{"compound": "monoclinic In3Ga2P4Sb", "space_group": "Cm", "system": "under +1.5% shear between [100] and [010]", "method": "r²SCANh", "calculated smallest direct gap [eV]": 1.333, "strain energy per atom [meV/atom]": 0.537, "σ_shear [GPa]": 0.460}
{"compound": "tetragonal ZrTi2PdO", "space_group": "I4/mcm", "method": "SevenNet-l3i5 (machine-learned potential)", "remark": "without LO-TO splitting", "highest optical phonon frequency at Γ [cm-1]": 444}
{"compound": "rhombohedral Hf2NbCN", "space_group": "R3m", "method": "PBEsol", "B0 [GPa]": 224}
{"compound": "hexagonal Na2Be2SbAs", "space_group": "P-6m2", "system": "periodic 1/1 multilayer", "method": "r²SCAN+D3(BJ)", "conduction-band effective mass [m₀]": 0.49}
{"compound": "B2 AuMg", "space_group": "Pm-3m", "system": "+2.25% (001) biaxial strain", "method": "WC", "density of states N(E) averaged over approximately EF ± 0.2 eV [states/eV per atom]": 0.281, "mean magnitude of the group velocity on the Fermi surface [10⁵ m/s]": 13.64, "strain energy per atom [meV/atom]": 4.479, "⟨σ∥⟩ (tension positive) [GPa]": 2.047}
{"compound": "orthorhombic HgZnSe2", "space_group": "Pmc21", "system": "using the HgCdSe2 cell parameters", "method": "B3PW91", "calculated E_gap [eV]": 0.88}
{"compound": "orthorhombic NaHClF", "space_group": "Pmn21", "method": "AM05", "calculated E_gap [eV]": 4.99}
{"compound": "hexagonal TiPt6Si4", "space_group": "P-6m2", "method": "HSE06", "calculated E_gap [eV]": 0.00}